Simulation summary

Calculations on SnPb₃Se₃Te [R3m] with PBEsol (remark: doubtful) yield a mean electronic dielectric constant ε_∞ of 14.09 and a static refractive index n(0) averaged over directions of 3.754.

Calculations on Be₃Zn₂SeTe₄ [R3m] (-2.25% axial strain along [11-20] at fixed cross-section) with PBEsol (remark: doubtful) yield a mean electronic dielectric constant ε_∞ of 7.863 and a static refractive index n(0) averaged over directions of 2.804.

With PBEsol, we obtain for Al₂PAs [P-4m2] (at 8 GPa) (remark: doubtful) a mean electronic dielectric constant ε_∞ of 8.755 and a static refractive index n(0) averaged over directions of 2.959.

Calculations on Hg₂SiSeS₃ [P1] with r2SCAN yield a mean electronic dielectric constant ε_∞ of 7.140 and a static refractive index n(0) averaged over directions of 2.672.

Calculations on MgZnS₂ [I-42d] (at 3 GPa) with r2SCAN+D3(BJ) yield a mean electronic dielectric constant ε_∞ of 4.524, a static refractive index n(0) averaged over directions of 2.127 and a signed birefringence (n_ε − n_ω) of 0.015.

Calculations on InGa₂Al₂P₅ [I-4m2] with PBEsol (remark: doubtful) yield a mean electronic dielectric constant ε_∞ of 9.764, a direction-averaged lattice contribution to the thermal conductivity at room temperature of 28.88 W/m·K, a 300 K lattice thermal conductivity (LTC) transverse to the c axis of 34.51 W/m·K, a mean κ_lat of the monoisotopic crystal at room temperature of 29.47 W/m·K and a static refractive index n(0) averaged over directions of 3.125.

With r2SCAN, we obtain for Ca₂ThTe₂S₂ [Cmmm] (remark: doubtful: two programs disagree under PBEsol) a mean electronic dielectric constant ε_∞ of 6.128 and a static refractive index n(0) averaged over directions of 2.476.

Calculations on PbCd₅Se₆ [R3] with PBEsol (remark: doubtful) yield a mean electronic dielectric constant ε_∞ of 7.617 and a static refractive index n(0) averaged over directions of 2.760.

Calculations on CsRbKSb [F-43m] with PBEsol (remark: doubtful) yield a mean electronic dielectric constant ε_∞ of 7.659 and a static refractive index n(0) averaged over directions of 2.768.

Calculations on GaAl₃P₃Sb [Pmm2] with r2SCAN+D4 (remark: doubtful) yield a mean electronic dielectric constant ε_∞ of 8.712 and a static refractive index n(0) averaged over directions of 2.952.

Calculations on Na5InO4 [C2/m] with r2SCAN yield a mean electronic dielectric constant ε_∞ of 3.190 and a static refractive index n(0) averaged over directions of 1.786.

Calculations on SnPbCd2SeTe3 [Pm] with r2SCAN (remark: doubtful) yield a mean electronic dielectric constant ε_∞ of 9.865 and a static refractive index n(0) averaged over directions of 3.141.

With PBEsol, we obtain for Sc₂InAlGaN₅ [Cm] a mean electronic dielectric constant ε_∞ of 8.474 and a static refractive index n(0) averaged over directions of 2.911.

With PBEsol, we obtain for Ca₂SiO₄ [Pbam] a mean electronic dielectric constant ε_∞ of 3.756 and a static refractive index n(0) averaged over directions of 1.938. In the lab, Ca2SiO4 (larnite) shows a refractive index of 1.715 (at 589 nm, single tabulated value).

Calculations on Na₂InAlSe₂S₂ [C2] with PBEsol yield a mean electronic dielectric constant ε_∞ of 4.849 and a static refractive index n(0) averaged over directions of 2.202.

Calculations on BaPtO3 [P63mc] with PBEsol yield a mean electronic dielectric constant ε_∞ of 5.084, a static refractive index n(0) averaged over directions of 2.255 and a signed birefringence (n_ε − n_ω) of 0.561.

Calculations on Ca₃AlGa₂Si₂NbO₁₄ [C2] ([100] axis strained uniaxially by +1%) with r2SCAN+D3(BJ)-ATM yield a mean electronic dielectric constant ε_∞ of 3.284 and a static refractive index n(0) averaged over directions of 1.812.

With r2SCAN, we obtain for Fr₂Li₃I₄Br [C2/m] a mean electronic dielectric constant ε_∞ of 3.084 and a static refractive index n(0) averaged over directions of 1.756.

With PBEsol, we obtain for LiZnH3 [R-3c] a mean electronic dielectric constant ε_∞ of 4.937, a static refractive index n(0) averaged over directions of 2.222 and a signed birefringence (n_ε − n_ω) of -0.072.

Calculations on In₂Al₂P₃Sb [Pmm2] with EV93 (remark: doubtful) yield a mean electronic dielectric constant ε_∞ of 9.419 and a static refractive index n(0) averaged over directions of 3.069.

With r2SCAN+D3(BJ)-ATM, we obtain for RbTaF₆ [Fm-3m] ([001] axis strained uniaxially by +1%) a mean electronic dielectric constant ε_∞ of 1.658, a static refractive index n(0) averaged over directions of 1.288 and a signed birefringence (n_ε − n_ω) of -0.001.

Calculations on InGa2Al2As5 [Imm2] with PBEsol (remark: doubtful) yield a mean electronic dielectric constant ε_∞ of 12.44 and a static refractive index n(0) averaged over directions of 3.527.

With EV93, we obtain for Sr₃Ta₂O₈ [R-3m] a mean electronic dielectric constant ε_∞ of 3.381, a static refractive index n(0) averaged over directions of 1.839 and a signed birefringence (n_ε − n_ω) of 0.042.

Calculations on MgCdSi2As4 [I-4] with PBEsol (remark: doubtful) yield a mean electronic dielectric constant ε_∞ of 11.86, a direction-averaged lattice contribution to the thermal conductivity at room temperature of 7.590 W/m·K, a 300 K lattice thermal conductivity (LTC) transverse to the c axis of 7.861 W/m·K, a c-axis κ_lat at room temperature of 7.049 W/m·K, a mean κ_lat of the monoisotopic crystal at room temperature of 7.706 W/m·K and a static refractive index n(0) averaged over directions of 3.443.

Calculations on ZnSnF6 [R-3] (+3% biaxial strain in the (0001) plane) with r2SCAN+D3(BJ) yield a mean electronic dielectric constant ε_∞ of 2.206, a static refractive index n(0) averaged over directions of 1.485 and a signed birefringence (n_ε − n_ω) of 0.005.

Calculations on TaPtAl [F-43m] with PBEsol (remark: doubtful) yield a mean electronic dielectric constant ε_∞ of 23.33 and a static refractive index n(0) averaged over directions of 4.830.

With PBEsol, we obtain for InGa2AlP4 [P-42m] a mean electronic dielectric constant ε_∞ of 10.20 and a static refractive index n(0) averaged over directions of 3.193.

With r2SCAN, we obtain for NaLiLaYTe₄ [P2/m] a mean electronic dielectric constant ε_∞ of 6.807 and a static refractive index n(0) averaged over directions of 2.609.

With PBEsol, we obtain for RbNaTeCl6 [P312] (-3.6% uniaxial strain along [1-100], other dimensions held) a mean electronic dielectric constant ε_∞ of 2.968 and a static refractive index n(0) averaged over directions of 1.723.

Calculations on RbP₃ [I4/mcm] with r2SCAN+D3(BJ) yield a mean electronic dielectric constant ε_∞ of 4.825 and a static refractive index n(0) averaged over directions of 2.196.

Calculations on K₃AlP₂ [Ibam] ((001) biaxial strain, ε = +0.8%) with PBEsol (remark: doubtful) yield a mean electronic dielectric constant ε_∞ of 6.035 and a static refractive index n(0) averaged over directions of 2.457.

With PBEsol, we obtain for Mg2HfTiO6 [R3] a mean electronic dielectric constant ε_∞ of 4.735, a static refractive index n(0) averaged over directions of 2.176 and a signed birefringence (n_ε − n_ω) of -0.052.